{"formula": "Mg30 Mn1 Ni1 O32", "sg": "No. 123", "xc": "r2SCAN+U", "net magnetization [μB per atom]": 0.05}
{"formula": "HfTiMn2", "sg": "Fm-3m", "xc": "r²SCAN", "R(450 nm) [%]": 39, "R(550 nm) [%]": 37, "R(633 nm) [%]": 34, "R(650 nm) [%]": 35}